DFT results

| Formula | Symmetry | Functional | Result |
|---|---|---|---|
| Sr2YHfO6 | P21/c, No. 14 | r2SCAN | unsigned on-site spin magnetic moment (O, w/ SOC) 0.16 Bohr magnetons; total ms (with SOC) 0.99 μB per formula unit |
| NiNp3O10 | P-1, No. 2 | r2SCAN | unsigned on-site spin magnetic moment (Ni, w/ SOC) 1.56 Bohr magnetons |
| Fe2PtO | C2 | r2SCAN | unsigned on-site spin magnetic moment (Fe, w/ SOC) 3.26 Bohr magnetons; unsigned on-site spin magnetic moment (Pt, w/ SOC) 0.48 Bohr magnetons; unsigned on-site spin magnetic moment (O, w/ SOC) 0.29 Bohr magnetons; total ms (with SOC) 7.74 μB per formula unit |
| K3Ag2HgF9 | C2/m | r2SCAN | unsigned on-site spin magnetic moment (Ag, w/ SOC) 0.37 Bohr magnetons |
| NiPu2O8 | C2/m | r2SCAN | unsigned on-site spin magnetic moment (Ni, w/ SOC) 1.52 Bohr magnetons; unsigned on-site spin magnetic moment (Pu, w/ SOC) 1.05 Bohr magnetons; total ms (with SOC) 3.85 μB per formula unit |
| K3Ac3PuSe8 | R-3m, No. 166 | r²SCAN+rVV10 | unsigned on-site spin magnetic moment (Pu, w/ SOC) 3.99 Bohr magnetons |
| NaMnScTe3 | Cmcm, No. 63 | r²SCAN+rVV10 | unsigned on-site spin magnetic moment (Mn, w/ SOC) 4.14 Bohr magnetons |
| NiPd14Au | Amm2 | r2SCAN | unsigned on-site spin magnetic moment (Ni, w/ SOC) 1.27 Bohr magnetons; unsigned on-site spin magnetic moment (Pd, w/ SOC) 0.35 Bohr magnetons; total ms (with SOC) 5.86 μB per formula unit |
| CsLiOs2O8 | C2/m, No. 12 | r2SCAN | unsigned on-site spin magnetic moment (Os, w/ SOC) 0.28 Bohr magnetons |
| TcPoF6 | C2/m, No. 12 | r²SCAN+rVV10 | unsigned on-site spin magnetic moment (Tc, w/ SOC) 1.64 Bohr magnetons |
| YbTaO4 (ytterbium tantalate) | C2/c, No. 15 | r2SCAN | unsigned on-site spin magnetic moment (Yb, w/ SOC) 0.87 Bohr magnetons; total ms (with SOC) 0.92 μB per formula unit |
| Rb4Ac3PuTe8 | R-3m, No. 166 | r²SCAN+rVV10 | unsigned on-site spin magnetic moment (Pu, w/ SOC) 4.82 Bohr magnetons; total ms (with SOC) 4.87 μB per formula unit |
| AcFeO3 | Pm-3m, No. 221 | r²SCAN+U | unsigned on-site spin magnetic moment (Fe, w/ SOC) 3.89 Bohr magnetons |
| Li2CeCmMo4O16 | P-4 | r²SCAN+U | unsigned on-site spin magnetic moment (Ce, w/ SOC) 0.93 Bohr magnetons; magnitude of the Cm spin magnetic moment with spin-orbit coupling 6.29 Bohr magnetons; total ms (with SOC) 7.82 μB per formula unit |
| TiCrSb | Pnma | r2SCAN | unsigned on-site spin magnetic moment (Ti, w/ SOC) 0.70 Bohr magnetons; unsigned on-site spin magnetic moment (Cr, w/ SOC) 3.19 Bohr magnetons |
| TlNiPuF6 | P-31c | r²SCAN+U | unsigned on-site spin magnetic moment (Ni, w/ SOC) 1.74 Bohr magnetons; unsigned on-site spin magnetic moment (Pu, w/ SOC) 4.23 Bohr magnetons |
| Ba2AgPuO6 | I4/m, No. 87 | r2SCAN | unsigned on-site spin magnetic moment (Pu, w/ SOC) 1.13 Bohr magnetons |
| MnNiSb4 | P2/m, No. 10 | r2SCAN | unsigned on-site spin magnetic moment (Mn, w/ SOC) 3.46 Bohr magnetons |
| VFePt2 | P4/mmm, No. 123 | r2SCAN | unsigned on-site spin magnetic moment (V, w/ SOC) 2.04 Bohr magnetons; unsigned on-site spin magnetic moment (Fe, w/ SOC) 3.11 Bohr magnetons; unsigned on-site spin magnetic moment (Pt, w/ SOC) 0.16 Bohr magnetons; total ms (with SOC) 0.99 μB per formula unit |
| PaFeNiH6 | P-6m2, No. 187 | r2SCAN | unsigned on-site spin magnetic moment (Pa, w/ SOC) 0.57 Bohr magnetons; unsigned on-site spin magnetic moment (Fe, w/ SOC) 1.45 Bohr magnetons; total ms (with SOC) 0.55 μB per formula unit |
| K4LiPa3Se8 | R-3m, No. 166 | r²SCAN+rVV10 | unsigned on-site spin magnetic moment (Pa, w/ SOC) 1.02 Bohr magnetons; total ms (with SOC) 3.76 μB per formula unit |
| K3Pa2UN6 | C2/m, No. 12 | r2SCAN | unsigned on-site spin magnetic moment (U, w/ SOC) 0.83 Bohr magnetons |
| AmPd2Au3 | P6/mmm, No. 191 | r2SCAN | unsigned on-site spin magnetic moment (Am, w/ SOC) 6.21 Bohr magnetons |
| NiRh4Ir | Cmc21, No. 36 | r2SCAN | unsigned on-site spin magnetic moment (Ni, w/ SOC) 0.91 Bohr magnetons; unsigned on-site spin magnetic moment (Ir, w/ SOC) 0.23 Bohr magnetons; total ms (with SOC) 2.30 μB per formula unit |